Simulation summary

[DFT (r2SCAN)] InAuSr [Pnma], single Au ↔ In site swap, charge: 0: defect formation energy E_form of a closely spaced antisite pair = 0.57 eV
[DFT (r2SCAN)] Cu2PO4F [C2/c], single F ↔ O site swap, charge: 0: defect formation energy E_form of a closely spaced antisite pair = 1.44 eV
[r²SCAN+rVV10] Nb5S8 [P312], Nb and S on each other's sites, charge: 0: defect formation energy E_form of a closely spaced antisite pair = 4.63 eV
[DFT (r2SCAN)] HfCuSi2 [P4/nmm], Cu and Si on each other's sites, charge: 0: defect formation energy E_form of a closely spaced antisite pair = 1.21 eV